MnGa2O4 [C2/m], (010) surface, 7.5 Å film; HISS (remark: not the ground state); IP 6.30 eV
(11-20)-oriented AsGa2InN2 surface [P3m1], d_slab = 7.1 Å; vdW-DF3-opt1; IP 5.19 eV
(1 1 0)-oriented ordered In0.5Ga0.5Sb surface [Pmc21], d_slab = 7.7 Å; SCAN+rVV10; IP 4.71 eV
(11-20)-oriented CuKTe surface [P-6m2], d_slab = 6.6 Å; r2SCAN meta-GGA; IP 4.18 eV
SeTe2 [P63mc], freestanding sheet, 2-layer slab; DFT-LDA (remark: doubtful); IP 5.91 eV
SrCaCr2O8 [I-4m2], (100) surface, 3.7 Å film; HSE06 hybrid DFT; IP 8.13 eV
(11-20)-oriented ordered Mg0.25Cd0.75S0.5Se0.5 surface [R3m], d_slab = 8.4 Å; r2SCAN+D3(BJ)-ATM; IP 6.16 eV
(0 1 0)-oriented I5InTl4 surface [Immm], d_slab = 3.4 Å; r2SCAN meta-GGA; IP 5.30 eV
orthorhombic As2Si, freestanding sheet, 2-layer slab; HISS; IP 5.78 eV
(1 1 0)-oriented alpha-LiMgN surface [F-43m], d_slab = 7.0 Å; TASK; IP 3.83 eV
SnGe2SeTe2 [Cm], (010) surface, 6.3 Å film; LAK; IP 4.54 eV
(11-20)-oriented ordered Sr0.5Ca0.5CuAs surface [P-3m1], d_slab = 8.3 Å; r2SCAN meta-GGA; IP 3.60 eV
Cs2PoI6 [Fm-3m], (111) surface, 6.8 Å film; LAK; IP 6.18 eV
(0 0 1)-oriented Cl4HgK2 surface [C2/m], d_slab = 20.6 Å; HSE06 hybrid DFT; IP 6.74 eV
(1 0 0)-oriented ordered In0.8Ga0.2As surface [I-4], d_slab = 19.0 Å; HSEsol; IP 4.97 eV
(1 0 0)-oriented Mg3S2Se surface [Immm], d_slab = 3.7 Å; MS-PBEl; IP 5.58 eV
AgCu2PSe4 [I-42m], (100) surface, 14.3 Å film; HSE06 hybrid DFT; IP 5.99 eV
(11-20)-oriented IrKS2 surface [P-3m1], d_slab = 3.7 Å; GGA-PBEsol; IP 3.30 eV
ordered Sn0.8Ge0.2SSe, neutral Se-on-S antisite defect (site 4 of 5) in a sheet, 30-atom supercell; r2SCAN+rVV10 (remark: doubtful); IP 6.56 eV
(1 1 0)-oriented ordered Ba0.25Sr0.75S surface [P4/mmm], d_slab = 9.1 Å; PBEsol+D3(BJ); IP 4.03 eV
(11-20)-oriented Al2O6W surface [P-31m], d_slab = 4.8 Å; HSE06 hybrid DFT; IP 8.64 eV
Li2SnF6 [P42/mnm], (001) surface, 13.8 Å film; GGA-PBEsol; IP 8.66 eV
(0 1 0)-oriented AgInSe2 surface [Pna21], d_slab = 8.5 Å; optB86b-vdW; IP 5.68 eV
(0 0 1)-oriented InNiO3 surface [Pnma], d_slab = 5.1 Å; GGA-PBEsol; IP 5.77 eV